Calculated properties

At the r2SCAN+rVV10 shifted to the HSE06 gap level, C7H7N5 [P2_1/c] shows an absorption threshold for vertical transitions at α = 1 μm⁻¹ of 3.54 eV, a calculated absorption onset relative to the band gap of 0.05 eV, an absorption threshold for vertical transitions at α = 10 μm⁻¹ of 3.70 eV, a direct optical absorption coefficient α at λ = 589 nm of 0.00 per μm and an ideal solar cell efficiency for a 0.5 μm thick absorber with direct absorption only of 1.1 %.